Computed values

hydrogen interstitial (H_i) in the vicinity of the interface between HfO2/SiO2 and Si0.75Ge0.25(001) coherently strained to silicon, 1.4 Å into the amorphous SiO2 from interface 4, the lower (001) face of Si0.75Ge0.25 against SiO2, bonded to 1 Si at charge +1, bonded to 1 Si at charge -1 | HISS (remark: one site in one model; its rebonding leaves an atom further out short of a bond; the same calculation in HSE06 missed its lab check) | thermodynamic charge-state transition energy (+1/0) from the valence band top of Si0.75Ge0.25: 0.26 eV | thermodynamic charge-state transition energy (0/-1) from the valence band top of Si0.75Ge0.25: 0.97 eV
Ge vacancy near the SiO2/Si0.75Ge0.25(110) interface (Si0.75Ge0.25 strained to Si), z = 2.9 Å into Si0.75Ge0.25, with z = 0 at interface 1, site surrounded by 1 Ge and 3 Si nearest neighbours | HISS (remark: one site in one model; one charge is only metastable; a nearby site is lower; a lower state of another sort isn't counted; not converged with the cell's size; the same calculation in HSE06 missed its lab check) | thermodynamic charge-state transition energy (+1/0) from the valence band top of Si0.75Ge0.25: -0.05 eV